When NaLaYAg in P4mm is calculated with r²SCAN (remark: doubtful), the ρ_ab (phonon-limited, 300 K) is 190.8 μΩ·cm, the c-axis electron-phonon resistivity at 300 K is 337.4 μΩ·cm, the electron-phonon coupling parameter is 2.235 and the electron MFP at 300 K is 1.281 nm.
When CsRbS2 in Imm2 is calculated with HSE, the calculated energy band gap is 2.8 eV.